First-principles data

Within GFN1-xTB (tight binding), zinc-blende InP in F-43m (+1% (001) biaxial strain) is found to have an energy relative to the unstrained cell of 1.273 meV/atom and a mean in-plane stress, positive in tension of 0.764 GPa. AgLiSe in P4/nmm ((001) plane strained biaxially by +2%, remaining dimensions unchanged) was studied in PBE+D3(BJ), where its energy relative to the unstrained cell equals 5.880 meV/atom and its mean in-plane stress, positive in tension equals 2.416 GPa. Within PET-OMAD-S (machine-learned potential), Cd$_6$S$_3$SeTe$_2$ in P3m1 (uniaxial strain ε = -1.5% along [11-20]) is found to have an energy relative to the unstrained cell of 0.826 meV/atom and a uniaxial stress, positive in tension of -0.621 GPa. Within PET-OMat-S (machine-learned potential), LaSmSb$_2$Te$_2$ in P4mm (+1.5% (100) biaxial strain) is found to have an energy relative to the unstrained cell of 3.787 meV/atom and a mean in-plane stress, positive in tension of 1.317 GPa.